First-principles data

cubic IrKCl₆ (space group F-43m)
functional: hybrid DFT (HSE06)
calculated minimum direct band gap: 0.83 eV

triclinic C₁₁H₁₇NO₉Zn (space group P1)
functional: hybrid DFT (HSE06)
calculated minimum direct band gap: 4.41 eV
calculated electronic band gap Eg with SOC included: 4.38 eV